Calculated properties

Ga12Al9Ge2P19 [P3], far pair | r2SCAN+rVV10 (remark: doubtful: it includes the strain energy of another functional's geometry) | E_int of the pair (< 0 for attraction) -0.127 eV
Ti8MoSi3C3 [Cm], middle pair | PET-OMAD-S (machine-learned potential) | E_int of the pair (< 0 for attraction) -0.008 eV
Te3Se8IO3 [P1], middle pair | LDA (remark: doubtful: it includes the strain energy of another functional's geometry) | E_int of the pair (< 0 for attraction) -0.537 eV
In2Al6SnSb7 [Imm2], middle pair | r2SCAN+SOC (remark: doubtful: it includes the strain energy of another functional's geometry) | E_int of the pair (< 0 for attraction) -0.116 eV
sodium titanium aluminum nitride (NaTi7Al4N4) [Aem2], far pair | HISS (remark: doubtful: it includes the strain energy of another functional's geometry) | E_int of the pair (< 0 for attraction) -0.099 eV
In8PCAs6 [P1], close pair | PET-MAD-S 1.6 (machine-learned potential) | E_int of the pair (< 0 for attraction) 0.221 eV
Pt2Au19Cu14 [R-3], far pair | EAM (force field) | E_int of the pair (< 0 for attraction) -0.029 eV
niobium platinum boride (Nb6PtB7) [C2/c], far pair | HSE06 (remark: doubtful: it includes the strain energy of another functional's geometry) | E_int of the pair (< 0 for attraction) 0.002 eV
titanium aluminum germanide (Ti4Al7Ge) [C2], middle pair | HSE06 (remark: doubtful: it includes the strain energy of another functional's geometry) | E_int of the pair (< 0 for attraction) 0.082 eV
ScTi7In2C4P2 [P3m1], middle pair | HISS (remark: doubtful: it includes the strain energy of another functional's geometry) | E_int of the pair (< 0 for attraction) 0.330 eV
Ti-Ta-W compound Ti4TaW13 [Cm], far pair | EAM (force field) (remark: doubtful: the cells may differ in a second way, such as a distortion that only some of them made, so their differences needn't come from the stated change) | E_int of the pair (< 0 for attraction) 0.078 eV
Mg7PTe8 [P1], middle pair | HSE06 (remark: doubtful: a label or description may not fit the structure that was computed) | E_int of the pair (< 0 for attraction) -0.856 eV